DFT results

In vacancy near the interface of HfO2 on In-terminated InAs(001), 3.5 Å into the InAs from interface 2, the lower cation-terminated (001) face of InAs against HfO2, at a site bonded to 4 As; DFT-HSE06 (remark: one site in one model; one charge is only metastable; the defect moves or rebonds away from this site; not converged with the cell's size; this method missed its lab check); defect transition level (+1/-1) above EV of InAs 0.62 eV; depth of the (+1/-1) level below the InAs conduction band minimum -0.37 eV; defect level (+1/-1) above EV of a-HfO2 2.73 eV; CTL (+1/-1) depth below the a-HfO2 CBM 2.82 eV